{"formula": "PbI2", "sg": "P3m1", "experiment": "PbI2 (P-3m1): formation enthalpy = -167 kJ/mol", "xc": "DFT-r2SCAN", "remark": "doubtful: it includes the strain energy of another functional's geometry", "formation energy per atom [eV per atom]": -0.92}
{"formula": "NiAu3", "sg": "P4/mmm", "xc": "DFT (LDA)", "remark": "doubtful: it includes the strain energy of another functional's geometry", "formation energy per atom [eV per atom]": 0.03}